Calculated properties

GeVO4 (I41md), temperature: 300 | HSE (remark: without scattering by spins) | lattice thermal conductivity along the most conductive direction at 300 K from the Boltzmann transport equation with HSE06 18.30 W/m-K | κL,avg (300 K, isotopically pure, BTE, HSE06) 15.77 W/m-K | lattice thermal conductivity κa at 300 K (Boltzmann transport, HSE06 hybrid functional) 14.25 W/m-K | lattice thermal conductivity along the b axis at 300 K from the Boltzmann transport equation with HSE06 14.25 W/m-K | component of the lattice thermal conductivity tensor along c at 300 K (DFT-HSE06, BTE) 18.30 W/m-K
Au3Cr7O12 (P63/mcm) | r²SCAN+U (remark: the magnetic order is undecided) | net magnetic moment μ 0.00 μB/atom
CaAl2O4 (Fd-3m) | r²SCAN | net magnetic moment μ 0.00 μB/atom
alpha-VIr (Cmmm), (021) face | r²SCAN | work function φ 4.77 eV